Calculated properties

CrAs2S4 (P-1) was studied in r2SCAN, where its total magnetic moment per atom equals 0.00 Bohr magnetons per atom.
Within LDA, Fe2AsI (R3m) (under 6 GPa) is found to have a total magnetic moment per atom of 0.24 Bohr magnetons per atom.
Within HSE06, InCuFe2Te4 (I-42m) is found to have a total magnetic moment per atom of 0.00 Bohr magnetons per atom.
Within r2SCAN+rVV10, CrGeF4 (C2/c) (under 3 GPa) is found to have a total magnetic moment per atom of 0.67 Bohr magnetons per atom.